DFT results

DFT-LDA gives S replacing P (site 2 of 3) in ordered AlP0.75Sb0.25 (P1, triclinic) (substituted fraction x = 1/12) (remark: doubtful: it includes the strain energy of another functional's geometry) a substitution energy of -0.11 eV.

PET-OMAD-S (machine-learned potential) gives Ga2Al3As4Sb (R3m) a lowest q = 0 optical phonon frequency ν_opt (minus sign if imaginary) of 39.31 cm-1.

SevenNet-l3i5 (machine-learned potential) gives Br replacing S (site 2 of 2) in ordered CdS0.75Se0.25 (R-3m, rhombohedral) (substituted fraction x = 1/12) a substitution energy of -0.20 eV.

r2SCAN meta-GGA predicts that PbCuLi (11-20) (P6_3/mmc, hexagonal) (thickness t = 9.3 Å) has a D(E) averaged from about 0.2 eV below to about 0.2 eV above EF of 0.442 states/eV per atom.

DFT (PBEsol) gives ordered Mg0.5Zn0.5O (11-20) (R3m, rhombohedral) (thickness t = 4.8 Å) a CBM depth below vacuum of 3.49 eV.

r2SCAN+rVV10 predicts that a sheet of CrBr2 (C2/m) (4 layers) (remark: not the ground state) has a cleavage energy Ecl of 0.22 J m⁻².

SCAN gives a neutral vacant Se site (site 6 of 7) in Ga4SnSe7 (Pc, monoclinic) (vs. pure elements, 24 atoms/cell) (remark: doubtful: it includes the strain energy of another functional's geometry) an E_form of 2.24 eV.

PBE+D3 predicts that ordered Ga0.8Al0.2As0.2P0.2Sb0.6 (P1, triclinic) (remark: doubtful: it includes the strain energy of another functional's geometry) has a formation energy of -0.24 eV per atom.